Calculated properties

formula & system & theory & remark & result \\
\hline
amorphous HfO$_2$ surface with an OH density of 6.7 nm⁻² & reaction O-H* + ZrCp(NMe2)3 → O-Zr(C5H5)(NMe2)2* + HNMe2 (ZrCp(NMe2)3 = (cyclopentadienyl)tris(dimethylamido)zirconium) at a full inhibitor layer of butanethiol (bound by BuSH + OH* → C4H9S* + H2O; 3.3 per nm²), less one molecule per cell,, 1.19 nm² surface unit cell & r2SCAN+rVV10 & an unconfirmed saddle; one patch of a glass that a learned potential made & net Bader charge of the reacting O atom at the TS -1.32 e; net Bader charge of the reacting H atom at the TS 0.57 e; net Bader charge of the reacting Zr atom at the TS 2.34 e; net Bader charge of the reacting N atom at the TS -1.24 e \\
alpha-cristobalite SiO$_2$(101) with 4.9 surface OCH$_3$ sites/nm² & reaction Ru(tmm)(CO)3 → Ru(tmm)(CO)2* + CO (Ru(tmm)(CO)3 = tricarbonyl(trimethylenemethane)ruthenium), 1.63 nm² surface unit cell & r2SCAN+rVV10 & - & net Bader charge of the reacting O atom at the TS -1.41 e; net Bader charge of the reacting Ru atom at the TS 0.89 e; net Bader charge of the reacting C atom at the TS 1.13 e \\
amorphous Al$_2$O$_3$ surface with an OH density of 7.2 nm⁻² & reaction O-[C3H9Si]* + InMe3 → O-InMe2* + [C3H9Si]Me (InMe3 = trimethylindium) at a full inhibitor layer of (dimethylamino)trimethylsilane (bound by SiMe3(NMe2) + H* → SiC3H9* + C2H7N; 2.7 per nm²), less one molecule per cell,, 1.11 nm² surface unit cell & r2SCAN+rVV10 & one patch of a glass that a learned potential made; the slab has a lower form & net Bader charge of the reacting O atom at the TS -1.66 e; net Bader charge of the reacting Si atom at the TS 2.99 e; net Bader charge of the reacting In atom at the TS 1.39 e; net Bader charge of the reacting C atom at the TS -0.26 e \\